Calculated properties

HISS predicts that a near-interface V_Si at SiO₂/relaxed Si₀.₂₅Ge₀.₇₅(001) (at a depth of 2.4 Å in the Si₀.₂₅Ge₀.₇₅ from interface 1, with 2 Ge + 2 Si as nearest neighbors) (remark: one site in one model; shallow levels aren't counted; includes a wider rearrangement of the stack) has a lowest-energy charge state with the Fermi level at the Si₀.₂₅Ge₀.₇₅ valence band edge of 0.00 e and an equilibrium charge state with EF at the conduction band edge of Si₀.₂₅Ge₀.₇₅ of -2 e.